DFT results

According to GFN1-xTB (tight binding), In$_{4}$As$_{3}$P in P$\bar{4}$3m has a bulk modulus of 56 GPa. According to GFN1-xTB (tight binding), zinc-blende AlP has a bulk modulus of 69 GPa. In the lab, it shows a bulk modulus of 95 GPa. At the r2SCAN level, La$_{3}$Sn in Pm$\bar{3}$m shows a bulk modulus of 44 GPa. According to PET-OMat-S (machine-learned potential), FeCoPtNi in Pm has a bulk modulus of 171 GPa. At the PBE level, TaNb$_{3}$As$_{2}$P$_{2}$ in Cm shows a bulk modulus of 177 GPa. According to PBE, TaIr3 in Pm-3m (on the lattice of FeIr3) has a bulk modulus of 459 GPa. At the SevenNet-0 (machine-learned potential) level, cubic perovskite KMnF3 in Pm-3m shows a bulk modulus of 55 GPa. In experiments on it, the bulk modulus is 64 GPa (cubic perovskite, 298 K, Murnaghan equation of state fit, X-ray diffraction under pressure). According to optB88-vdW, rock-salt TaC has a bulk modulus of 324 GPa. Measurements on TaC (Fm-3m) find a bulk modulus of 330 GPa. At the r2SCAN level, IrNi in P4/mmm (at the lattice parameters of CoNi) shows a bulk modulus of 620 GPa. According to PET-OMAD-S (machine-learned potential), Ti$_{2}$TaRu$_{3}$ in P4/mmm has a bulk modulus of 219 GPa. At the PBE level, C15 NaPt$_{2}$ (at 2.5 GPa) shows a bulk modulus of 137 GPa. At the PET-OMat-S (machine-learned potential) level, LaCuZn in Imm2 shows a bulk modulus of 54 GPa. At the PET-OMat-S (machine-learned potential) level, Sc$_{2}$RuFeO$_{6}$ in R3 shows a bulk modulus of 178 GPa. According to PBE, HfN in Fm-3m (on the lattice of InN) has a bulk modulus of 152 GPa. In experiments on unstrained HfN (Fm-3m), the bulk modulus is 260 GPa. According to SevenNet-0 (machine-learned potential), BaSrNbZrO6 in Pmmm has a bulk modulus of 153 GPa. At the PW91 level, KHfPBr2 in P-6m2 shows a bulk modulus of 40 GPa.